Computed values

formula; symmetry; case; method; remark; result; experimental value
NaO2I; C2/c; -; HSE06; doubtful; directional harmonic mean hole mass ⟨1/m_h*⟩⁻¹ 3.230 m0; -
C5H10N2O5; C2/c; -; HSE06+D3(BJ); doubtful; directional harmonic mean hole mass ⟨1/m_h*⟩⁻¹ 8.833 m0; -
brookite TiO2; Pbca; +2.25% shear strain between [010] and [001]; SCAN; -; directional harmonic mean hole mass ⟨1/m_h*⟩⁻¹ 1.524 m0; unstrained TiO2 (anatase, I41/amd): hole mass = 0.8 m_e (298 K)
NaRbPo; P4/nmm; -; mBEEF; doubtful; directional harmonic mean hole mass ⟨1/m_h*⟩⁻¹ 1.083 m0; -
lithium niobate-type TiMgO3; -; -2% biaxial strain in the (0001) plane; AM05; -; directional harmonic mean hole mass ⟨1/m_h*⟩⁻¹ 1.810 m0; -
Pt2HfS2Se4; Cm; -; r2SCAN+rVV10; -; directional harmonic mean hole mass ⟨1/m_h*⟩⁻¹ 1.246 m0; -
Mg2Cd3Se4Te; Imm2; -; PBEsol; -; "directional harmonic mean hole mass ⟨1/m_h*⟩⁻¹ 0.466 m0; modulus of rigidity (Hill average) 14.86 GPa; E_Hill 40.34 GPa; Poisson's ratio (Voigt–Reuss–Hill average) 0.357; longitudinal wave speed c_L in a polycrystal 3.713 km s⁻¹"; -
VMg3O4; Cmmm; -; PBEsol; doubtful; directional harmonic mean hole mass ⟨1/m_h*⟩⁻¹ 2.295 m0; -
TlAgNaPO4; I-4; on the lattice of KNaTlPO4; LDA; -; directional harmonic mean hole mass ⟨1/m_h*⟩⁻¹ 2.154 m0; -
C10H14O4Pt; P-1; -; HLE17; doubtful; directional harmonic mean hole mass ⟨1/m_h*⟩⁻¹ 3.056 m0; -
Cu2CsP; I41/amd; -; PBEsol; doubtful; directional harmonic mean hole mass ⟨1/m_h*⟩⁻¹ 0.786 m0; -
SiO2; Cc; -; r²SCAN; doubtful; directional harmonic mean hole mass ⟨1/m_h*⟩⁻¹ 2.339 m0; -
AlInCaSe4; I-4; -; r²SCAN; doubtful; directional harmonic mean hole mass ⟨1/m_h*⟩⁻¹ 1.303 m0; -
LiLaF4; P4/mmm; -; r²SCAN; doubtful; directional harmonic mean hole mass ⟨1/m_h*⟩⁻¹ 2.731 m0; -
C20F18; C2; -; r2SCAN+D4; -; directional harmonic mean hole mass ⟨1/m_h*⟩⁻¹ 5.996 m0; -
MnCa2S3; P-3m1; on the lattice of Ca2MgS3; HSE06; -; "directional harmonic mean hole mass ⟨1/m_h*⟩⁻¹ 0.519 m0; largest local magnetic moment (spin contribution) 4.524 Bohr magnetons"; -
FeN3O3Br; P63mc; -; PBEsol; doubtful; directional harmonic mean hole mass ⟨1/m_h*⟩⁻¹ 4.860 m0; -
C20H20S2; P-1; at 2 GPa; HSE06+D3; doubtful; directional harmonic mean hole mass ⟨1/m_h*⟩⁻¹ 2.120 m0; -
BiLi9Sb2; Immm; -1.5% biaxial strain in the (001) plane; r²SCAN; -; "directional harmonic mean hole mass ⟨1/m_h*⟩⁻¹ 0.285 m0; E_strain 2.352 meV per atom; average of the two in-plane principal stresses (tension taken as positive) -1.448 GPa"; -
C2H6Zn; P21/c; at 8 GPa; r2SCAN+rVV10; -; directional harmonic mean hole mass ⟨1/m_h*⟩⁻¹ 1.335 m0; -
Zn3Pb2MgTe6; P3m1; on the lattice of MgHg2Zn3Te6; HLE16; -; directional harmonic mean hole mass ⟨1/m_h*⟩⁻¹ 0.613 m0; -
Hf3S4Se2; -; ultrathin sheet; PBEsol; -; directional harmonic mean hole mass ⟨1/m_h*⟩⁻¹ 0.184 m0; -
Mg3Sb2O8; Cmce; -; r²SCAN; doubtful; directional harmonic mean hole mass ⟨1/m_h*⟩⁻¹ 2.397 m0; -
Cs6OSe2; P-3m1; on the lattice of Rb6OSe2; MVS; doubtful; directional harmonic mean hole mass ⟨1/m_h*⟩⁻¹ 3.041 m0; -